DFT results

Within RPBE at r2SCAN's lattice, Sn on Si's site next to interstitial O in α-quartz SiO2 (P3221) (charge -2, C1 symmetry, atom: the defect's O, with 2 Si and 1 Sn as neighbours) is found to have an ω_E (stiffest axis, all other atoms clamped) of 674 cm⁻¹.
An Asᵢ center in zincblende boron phosphide (with the pure elements as reservoirs) was studied in rev-vdW-DF2 with HSE06 band edges (remark: a lower state may be missing; not converged with the cell's size; not checked against measurements), where its formation energy for E_F in the middle of the band gap equals 9.09 eV and its q minimizing the formation energy E_f(q) at E_F = E_g/2 above the VBM equals 0.00 e.
Within r2SCAN+rVV10, a Pca2_1 Hf₀.₅Zr₀.₅O₂ (011) slab in vacuum (8 cation layers) (polar axis c, Hf and Zr in alternate planes, with 3 NH3 taken up on each face per 37 Å² cell) (remark: not checked against measurements) is found to have an average M–(μ_2-NH₂) bond length at the P+ surface of 2.31 Å, a Bader charge averaged over NH₂ species bonded to 2 cations at the surface with positive bound charge of -0.64 e, a mean Bader charge of NH3 bound to no cations (at the polarization's positive face) of 0.01 e, an avg. NH₃–cation bond length (NH₃ bound to 1 cation, positive polar face) of 2.39 Å, an average Bader charge of NH₃ coordinated to 1 cation on the positively polarized surface of 0.05 e and a mean cation–O bond length for 3-coordinate O on the positively polarized surface of 2.11 Å.
A Ga atom (bonded to 5 O at 1.92 to 2.06 Å) in non-crystalline Ga₂O₃ (defect-free, quenched sample 2) was studied in r2SCAN meta-GGA (remark: such values missed their lab check; a learned potential made the glass; the sign means little, as η is near 1), where its ⁷¹Ga QCC (C_Q) equals 11.9 MHz and its asymmetry parameter η of the electric field gradient tensor equals 0.90.